With BEEF-vdW, we obtain for Ba3HfTa2S9 in P63/mmc (compare: mixture) an E$_f$ (BEEF-vdW) of -1.643 eV/atom, a Bayesian error estimate for the energy of formation (BEEF-vdW) of 0.147 eV/atom, an ensemble error estimate for the energy with respect to the mixture of competing phases of 12 meV/atom and a fraction of the ensemble in which it is lower in energy than the mixture of competing phases of 0.00 %.